formula & space group & functional & result \\
\hline
Mg$_{2}$HgZn$_{2}$Se$_{5}$ & R3m & DFT (PBEsol) & average electron effective mass 0.09 m_0 \\
Ca$_{2}$LiGe$_{3}$Al$_{4}$ & P$\bar{4}$m2 & DFT (PBEsol) & average DOS within approximately ±0.2 eV of the Fermi level 0.381 states/eV per atom \\